{"formula": "reaction CH2NH2* → CH2NH* + H* on Si-terminated ZrSi2(021) (axes c < a < b)", "xc": "RPBE//rev-vdW-DF2", "intrinsic activation energy of the surface step, from the adsorbed reactant [eV]": 1.37}
{"formula": "aqueous half-reaction [CrO2F2] + 2 H2O + 3 H⁺ + 3 e⁻ ⇌ [CrF2(OH)(H2O)3]", "xc": "ωB97M-V/C-PCM//B3LYP-D4 with no outer waters", "remark": "the same calculation in ωB97M-V/SMD missed its lab check", "standard reduction potential on the SHE scale [V]": 1.69}
{"formula": "cubic Rh (elemental rhodium)", "sg": "Fm-3m", "case": "freestanding 1.33-nm-thick (100)-oriented thin film, 7 atomic layers, 300 K, current along [011]", "xc": "PBEsol + non-self-consistent spin-orbit coupling on rescaled r2SCAN geometries", "remark": "not checked against measurements", "Sharvin conductance per unit width with E_F shifted by -0.2 eV [G₀/nm]": 30.2, "Sharvin conductance per unit width with E_F shifted by -0.1 eV [G₀/nm]": 29.4, "Sharvin conductance per unit width with E_F shifted by +0.1 eV [G₀/nm]": 29.3, "Sharvin conductance per unit width with E_F shifted by +0.2 eV [G₀/nm]": 29.6}
{"formula": "the gas-phase dissociative ionization e⁻ + Sn(iPr)(NMe2)2 → Sn(iPr)(NMe2)⁺ + NMe2 + 2 e⁻", "xc": "r2SCAN-D4//ωB97X-D3(BJ)", "remark": "not checked against measurements", "0 K thermochemical limit for the reaction [eV]": 8.09}
{"formula": "amorphous InGaZnO4", "case": "O atom (bonded to 1 In, 1 Ga and 2 Zn; 3.72 Å from the defect) at an O vacancy holding one H (charge -1; as H on metal; the missing O was bonded to 1 In, 1 Ga and 2 Zn; nearest metals Zn at 1.9 Å, Zn at 2.1 Å, In at 2.7 Å, Ga at 2.7 Å and Zn at 3.1 Å)", "xc": "r2SCAN", "remark": "not checked against measurements; a learned potential made the glass; metals trap two of the electrons, and in HSE06 such forms are almost never as stable as charge +1; without the cell's charged background, about 0.2 eV higher per unit of positive charge; with the core hole its sign may differ", "initial-state ΔBE(O 1s) vs. the O mean in the defect-free film [eV]": 0.16, "initial-state oxygen 1s core-electron binding energy minus that of the same atom without the defect [eV]": 0.15}
{"formula": "hydroxylated monoclinic HfO2(-111), with 2.3 terminal OH and 2.3 bridging OH per nm², after replacing 4.6 OH per nm² by Br", "case": "reaction OH(surface) + HBr(g) → Br(surface) + H2O(g), 1.31 nm² cell", "xc": "RPBE//r2SCAN+rVV10", "remark": "not checked against measurements", "average reaction energy from zero to this coverage [eV]": -0.12, "ΔE_r averaged over the coverage interval starting at 3.1 nm⁻² and ending at this coverage [eV]": 0.18}
{"formula": "gas-phase dissociation SiCl3(NHMe)⁺ → SiCl3 + NHMe⁺ (rearranged)", "xc": "ωB97M-V//ωB97X-D3(BJ)", "remark": "not checked against measurements", "E_diss at 0 K [eV]": 1.27}
{"formula": "cubic scandium sesquioxide", "case": "Mo_{Sc}, on the 8a site with 6 O neighbours at a mean 2.12 Å, with the pure elements as reservoirs", "xc": "HSE06", "remark": "a hybrid suits this metal reservoir poorly; not checked against measurements", "E_form (E_F at midgap) [eV]": 4.95, "energetically most favorable charge state, Fermi level halfway between VBM and CBM [e]": 1, "formation energy at the VBM for charge state +3 [eV]": -2.27, "formation energy at the VBM for charge state +2 [eV]": -0.45, "formation energy at the VBM for charge state +1 [eV]": 2.09, "formation energy at the VBM for charge state 0 [eV]": 5.30}
{"formula": "HfO2/SiO2 on Si(110)", "case": "Si dangling bond (backed by three Si, a centre of the Pb family) near the interface, 0.7 Å into the Si from interface 1, the upper (110) face of Si against SiO2, total charge 0, reaction: Si• + H2 → Si-H + H", "xc": "RPBE", "remark": "one path at one site in one model; the end was held apart, and is no minimum; the same calculation in HSE06 missed its lab check", "energy of reaction (final minus initial state) [eV]": 1.12}
{"formula": "beta-gallium sesquioxide", "case": "Va_{O}, charge +2, on the Ga site with 4 O at 1.84 to 1.87 Å and the O site with 4 Ga at 1.87 to 2.08 Å", "xc": "r2SCAN", "average net Bader charge of 2 oxygen atoms at a distance of 3.8 Å from the defect centre [e]": -1.30, "average net Bader charge of 3 oxygen atoms at a distance of 3.9 Å from the defect centre [e]": -1.29, "q_Bader(Ga) for one atom 4.1 Å from the defect center [e]": 1.90}
{"formula": "orthorhombic antipolar Hf0.5Zr0.5O2 (space group No. 61, Pbca) containing gadolinium on 12.5% of its cation sites and charge-balancing oxygen vacancies on 3.12% of its O sites", "case": "stress-free, one quasi-random Hf14Zr14Gd4O62 cell", "xc": "LDA", "remark": "not checked against measurements", "relative energy with respect to the ferroelectric Pca2_1 phase [meV per formula unit]": -0.7}
{"formula": "arsenic–bromine neutral-atom pair in isolation", "case": "lowest electronic state found, relative to the separate atoms", "xc": "scalar-relativistic MP2", "remark": "not checked against measurements", "potential energy of interaction with the atoms 1.2 Å apart [eV]": 57.49, "potential energy of interaction with the atoms 1.3 Å apart [eV]": 37.07, "potential energy of interaction with the atoms 1.4 Å apart [eV]": 23.24, "potential energy of interaction with the atoms 1.5 Å apart [eV]": 13.92, "potential energy of interaction with the atoms 1.6 Å apart [eV]": 7.699, "potential energy of interaction with the atoms 1.8 Å apart [eV]": 0.948}
{"formula": "gaseous CH2CHCHCCCH2", "case": "10 Pa in 100 Pa of N2", "xc": "unimolecular rate theory on CCSD(T)//PBE0-D3(BJ)", "remark": "the same calculation in ωB97M-V missed its lab check on main-group rates; faster routes may be missing", "log10(k_max / s⁻¹) for total one-step unimolecular decomposition at 100 °C, with k_max an upper bound": -34.3, "log10(k_max / s⁻¹) for total one-step unimolecular decomposition at 200 °C, with k_max an upper bound": -23.9, "log10(k_max / s⁻¹) for total one-step unimolecular decomposition at 300 °C, with k_max an upper bound": -16.8, "log10(k_max / s⁻¹) for total one-step unimolecular decomposition at 400 °C, with k_max an upper bound": -11.7, "temperature giving an upper bound of 0.01 s⁻¹ on the total first-order rate constant for one-step unimolecular decomposition [°C]": 725}
{"formula": "gas-phase NCO⁺ formation via e⁻ + SiH2(NCO) → SiH2 + NCO⁺ + 2e⁻", "xc": "ωB97M-V//ωB97X-D3(BJ)", "remark": "not checked against measurements", "0 K thermochemical limit for the reaction [eV]": 15.54}
{"formula": "amorphous SiO2 bearing 4.1 OH groups per square nanometer", "case": "N atom (in C8H25N4Sn; bonded to 2 C and Sn; accepting an H bond from O) of reacted Sn(NMe2)4 (turned into C8H25N4Sn (with H from the slab, on O)), coverage 0.69 per nm²", "xc": "r2SCAN+rVV10", "remark": "one small patch, and a learned potential made the glass; the surface is metastable, as it has a lower form; other products may be lower", "bonded N–C distance [Å]": 1.47, "bonded N–Sn distance [Å]": 2.09, "length of the hydrogen bond accepted from oxygen, measured between H and the acceptor [Å]": 1.47, "z coordinate relative to the highest non-hydrogen atom of the slab without adsorbate [Å]": 0.5}
{"formula": "clean (110) facet of W", "case": "reaction [C4H10O3Si]H* + MoCl5 → [C4H10O3Si]MoCl4* + HCl at a full inhibitor layer of butyltrihydroxysilane (bound by Si(nBu)(OH)3 → SiC4H11O3* + ½ H2; 5.4 per nm²), less one molecule per cell,, 1.48 nm² cell", "xc": "r2SCAN+rVV10", "remark": "not checked against measurements; the reference layer relaxed to a lower form; the separated products may be too high", "ΔE_rxn (separated reactants → separated products) [eV]": -1.65}